Zn2SeMoO7 (P2_1), As atom occupying an O lattice site (site 6 of 7), substituted fraction x = 1/28 | RS-DDH | calculated largest energy gap near the Fermi level 2.935 eV | calculated gap between the highest occupied and lowest unoccupied levels 2.935 eV | net magnetic moment of the simulation cell (spin only) 1 μB | highest spin moment of any atom 0.418 μB
Mg2Ga2S2Se3 (P-3m1) | HSE06+D3 | V/N 22.1 Å³ per atom
Mg2AgF5 (Cmcm), neutral vacant F site (site 3 of 3), 48-atom host supercell, chemical potentials taken from the elemental phases | DFT (r2SCAN) | E_f 5.32 eV
In3Ga3P2As4 (P1), neutral vacant As site (site 3 of 4), supercell size: 24 atoms | DFT (r2SCAN) | calculated gap between the highest occupied and lowest unoccupied levels 0.000 eV
beta-arsenic tritelluride, Si atom occupying a Te lattice site (3-fold site), substituted fraction x = 1/21 | r²SCANh (remark: doubtful) | calculated largest energy gap near the Fermi level 0.292 eV | calculated gap between the highest occupied and lowest unoccupied levels 0.292 eV; vs experiment: undoped As2Te3 (amorphous): optical gap = 0.83 eV (300 K, liquid quenched)
YScAlN3 (Cm) | DFT-PBEsol | V/N 11.5 Å³ per atom
HfSn2SiO8 (Immm), (010) facet, 9.8 Å thin film | HSE03 (remark: doubtful: it includes the strain energy of another functional's geometry) | γ_surf 1.02 J/m2
InGaS3 (P6_1), neutral vacant S site (site 1 of 3), 30-atom host supercell, chemical potentials taken from the elemental phases | DFT-PBEsol | E_f 2.17 eV
CsRb3Pd2H8 (P-4) | hybrid DFT (HSE06) | electron effective mass m* 0.97 m_e
wurtzite BP (P63mc), Mn substituting for B, 1 in 36 | r²SCAN+rVV10 | substitution energy E_sub 3.23 eV
Sc8Te3Se9 (C2) | MACE-MPA-0 (machine-learned potential) | V/N 26.0 Å³ per atom
CaRhGa3 (I4mm), (100) facet, 12.6 Å thin film | hybrid DFT (HSE06) (remark: doubtful: the cell's symmetry or starting geometry may have kept it from a lower structure) | density of states N(E) averaged over approximately EF ± 0.2 eV 0.415 states/eV per atom
BaNi2Si (R-3m), (10-10) facet, 11.6 Å thin film | DFT (LDA) (remark: doubtful: it includes the strain energy of another functional's geometry) | γ_surf 1.75 J/m2
Ti4W4C5 (R3m), P substituting for C (site 2 of 3), 1 in 10 | vdW-DF2 | substitution energy E_sub 2.05 eV
Hf2GaBi3 (P-4m2), neutral O interstitial, supercell size: 24 atoms | DFT (r2SCAN) | maximum displacement of a host atom from its unrelaxed position 0.513 Å
Ge2Mg2SeS2Te (Cm) | PET-MAD-S 1.6 (machine-learned potential) | K0 47 GPa